DFT results

## Li$_2$MgGa (space group P4/nmm), (201) surface
r²SCAN results
work function Φ: 3.37 eV

## Pd$_2$Be (space group R$\bar{3}$m), (0001) surface
r²SCAN results
work function Φ: 4.67 eV

## LuTaB$_4$ (space group P6/mmm), (11$\bar{2}$4) surface
r²SCAN results
work function Φ: 3.74 eV

## TlTiS2 (space group P63/mmc), (10-10) surface
r²SCAN results
work function Φ: 3.70 eV

## NdPdSb$_2$ (space group P4/nmm), (101) surface
r²SCAN results
work function Φ: 4.52 eV

## ScZr$_4$Os$_5$ (space group P4/m), (312) surface
r²SCAN results
work function Φ: 3.53 eV

## Li$_6$Pd$_5$As (space group C2/m), (30$\bar{1}$) surface
r²SCAN results
work function Φ: 4.03 eV

## LiTi$_3$N$_4$ (space group Pm$\bar{3}$m), (110) surface
r²SCAN results
work function Φ: 3.75 eV